rhombohedral SnBi$_3$Sb$_6$ in R3m, wavelength: 633, thickness: 10 by r2SCAN+rVV10, from the optical spectrum => plasma frequency of the Drude term 3.14 eV
cubic Sm$_2$Mn$_2$O$_7$ in Fd-3m by r2SCAN+U (remark: 4f moments left out) => largest site-resolved magnetic moment 2.75 μB, volume magnetization μ$_{0M}$ 0.55 T, min(E$_{non}$-FM) − E$_{FM}$ 6 meV per magnetic atom
rhombohedral Th$_2$Zn$_{17}$(0001) surface in R-3m by r2SCAN => surface formation energy 1.20 J m⁻²
orthorhombic Ba$_3$SnTe$_4$ in Pmm2, temperature: 600, bands: hse06, doping: 21 by r2SCAN's bands fitted to HSE06's (with spin-orbit coupling) => E$_g$ used (HSE06+SOC, < 0 for band overlap) 2.11 eV
LaPd4Au in F-43m by r2SCAN => volume per atom 18.3 Å³/atom
tetragonal LaYTc$_2$O$_{10}$ in P-4m2 by r2SCAN => E$_f$ -2.27 eV atom⁻¹
triclinic GeSiB$_2$As$_4$O$_{13}$(010) surface in P1 by r2SCAN (remark: may be polar) => surface formation energy 0.45 J m⁻²
orthorhombic Nb$_4$Sn in Cmmm by isotropic Eliashberg theory in r2SCAN => superconducting critical temperature T$_c$ from the isotropic Eliashberg equations 12.1 K [observed: Nb0.8Sn0.2 (alloy, A15 (Cr3O type), Pm-3n): superconducting temperature = 5.6 K (highly disordered, fired at 1800 C for 3 h)]
cubic Pb$_3$WN$_4$(411) surface in I-43m by r2SCAN (remark: perhaps lowered by a distortion) => surface formation energy 0.31 J m⁻²
tetragonal AlCrZr$_{12}$N$_{16}$ in P4/mmm by r2SCAN => reflectance difference between polarizations at 555 nm 0 points
melilite-type Ca$_2$BeSi$_2$O$_7$ by r2SCAN => incompressibility 118 GPa
orthorhombic AgNbO$_3$ in Pmc2$_1$ by r2SCAN => incompressibility 136 GPa